First-principles data

When the point defect Re_{Ga} in InGaZnO4 (IGZO) (space group No. 10) (Ga and Zn ordered in rows, charge +1, spin 3/2, about C1 symmetry, nucleus: In with 6 O at 2.14 to 2.24 Å, 3.64 Å from the atom with the most spin) is calculated with DD-PBE0 on HSE06 geometries, the C_Q(¹¹⁵In) is 155 MHz and the net spin within the atom's Voronoi cell is 0.005 electrons. When Ga on In's site next to Mo on In's site in bixbyite In2O3 (space group Ia-3) (charge +2, spin 1/2, on the In site with 6 O at a mean 2.19 Å and the In site with 6 O at a mean 2.19 Å, about C1 symmetry, nucleus: In with 6 O at 2.12 to 2.29 Å, 3.38 Å from the atom with the most spin) is calculated with PBEsol on HSE06 geometries, the C_Q(¹¹⁵In) is 122 MHz and the net spin within the atom's Voronoi cell is 0.016 electrons. We ran r2SCAN on HSE06 geometries on the point defect In_{Hf} in polar orthorhombic hafnium oxide (space group No. 29) (charge +1, spin 1, about C1 symmetry, nucleus: In with 7 O at 2.06 to 2.44 Å, part of the defect, 2.33 Å from the atom with the most spin) (remark: a lower, rearranged state exists; the electron may be partly the host's own) and found that its C_Q(¹¹⁵In) is -168 MHz and its net spin within the atom's Voronoi cell is -0.002 electrons.